First-principles data

[r²SCAN+rVV10] C6H4Cl2CoN2 (space group Pnma, no. 62): b-axis hole effective mass = 5.4 m_0, hole effective mass along the a axis = 36 m_0
[r²SCAN+U] Sr(VO)2(PO4)2 (space group Fdd2): effective hole mass along the crystallographic c axis = 3.6 m_0, b-axis hole effective mass = 4.7 m_0, hole effective mass along the a axis = 12 m_0
[r2SCAN] α-Na3Sc2(PO4)3: m_h* (8° from a) = 3.5 m_0, b-axis hole effective mass = 4.0 m_0, hole effective mass at 8° from the c* axis = 11 m_0
[r²SCAN+rVV10] Cs2Se (space group Fdd2): hole effective mass along the a axis = 3.0 m_0, effective hole mass along the crystallographic c axis = 7.7 m_0, b-axis hole effective mass = 13 m_0
[r²SCAN+rVV10] C4H8Cl3MnN (space group Cmc2_1, no. 36): hole effective mass along the a axis = 1.8 m_0, effective hole mass along the crystallographic c axis = 12 m_0
[r²SCAN+rVV10] K6MnTe4 (space group P6_3mc, no. 186): effective hole mass along the crystallographic c axis = 1.0 m_0
[r²SCAN+U+rVV10] NiF4 (space group C2/m, no. 12): b-axis hole effective mass = 5.3 m_0, hole effective mass along the a axis = 5.5 m_0
[r2SCAN] AgCd2ZnF8 (space group P-1): effective hole mass along the crystallographic c axis = 1.9 m_0, m_h* at 2° from [1−10] = 11 m_0
[r2SCAN] Gd2(CN2)NBr (space group Cmmm, no. 65): effective hole mass along the crystallographic c axis = 0.67 m_0, b-axis hole effective mass = 3.3 m_0, hole effective mass along the a axis = 4.5 m_0
[r²SCAN+rVV10] Rb2PdBr3Cl (space group Amm2, no. 38): hole effective mass along the a axis = 2.2 m_0, effective hole mass along the crystallographic c axis = 34 m_0, b-axis hole effective mass = 39 m_0
[r²SCAN+rVV10] CH3NH3SnBr3 (space group Pm, no. 6): b-axis hole effective mass = 0.098 m_0, m_h* at 20° from [10−1] = 0.11 m_0, m_h* at 19° from [101] = 0.18 m_0
[r²SCAN+U] MnBO3 (space group P2_1/m, no. 11): hole effective mass at 20° from the c* axis = 2.6 m_0, b-axis hole effective mass = 2.9 m_0, m_h* (20° from a) = 8.9 m_0
[r²SCAN+rVV10] Cu(CO)(HSO4) (space group P2_1/c, no. 14): hole effective mass along the a axis = 4.2 m_0, b-axis hole effective mass = 5.1 m_0
[r²SCAN+U] TlNb3VCl11 (space group Pnma, no. 62): b-axis hole effective mass = 23 m_0, effective hole mass along the crystallographic c axis = 30 m_0
[r²SCAN+rVV10] CsRb2LaCl6 (space group R3, no. 146): effective mass of holes in the a–b plane = 25 m_0, effective hole mass along the crystallographic c axis = 28 m_0
[r2SCAN] ZnIrF6 (space group R-3, no. 148): effective mass of holes in the a–b plane = 8.2 m_0, effective hole mass along the crystallographic c axis = 16 m_0